First-principles data

| Compound | Functional | Remark | per-path rate constant for hopping along the foot of the step at 25 °C [s⁻¹] | per-path rate constant for hopping along the foot of the step at 100 °C [s⁻¹] | per-path rate constant for hopping along the foot of the step at 250 °C [s⁻¹] | per-path rate constant for hopping along the foot of the step at 400 °C [s⁻¹] |
|---|---|---|---|---|---|---|
| isolated In(ads) at step B (triangular microfacet) of Al(111) | transition-state theory on RPBE with r2SCAN+rVV10's prefactor | the same calculation in r2SCAN+rVV10 missed its lab check on barriers | 4.4e+08 | 2.3e+09 | 1.5e+10 | 4.2e+10 |